Computed values

crystal & case & method & remark & result \\
\hline
MoCp(CO)2 adsorbed on Mo(111) & - & optB88-vdW//rev-vdW-DF2 & the same calculation in rev-vdW-DF2 missed its lab check & formation energy (reference phases: Mo(s), CH4(g), H2O(g), H2(g)) 5.44 eV \\
CFO_ads on rhodium (211) & - & RPBE//rev-vdW-DF2 & the same calculation in rev-vdW-DF2 missed its lab check & formation energy relative to H2O(g), CH4(g), HF(g) and H2(g) 1.93 eV \\
Cl at an interstitial site in amorphous InGaZnO4 formed by cooling at 3 K/ps & at a site where it rests at charge -1 as a chloride ion, with Cl bonded to Zn at 2.33 Å, Ga at 2.35 Å, Fermi level at the conduction band minimum, against ½Cl2 & HSE06 & a learned potential made the glass; not checked against measurements; one site in one model & defect formation energy, q = -1 -0.30 eV \\
Ru(cod) adsorbed on Ru(0001) & cod: 1,5-cyclooctadiene & RPBE//rev-vdW-DF2 & the same calculation in rev-vdW-DF2 missed its lab check & E_form (ref. Ru(s), CH4(g), H2(g)) 9.79 eV \\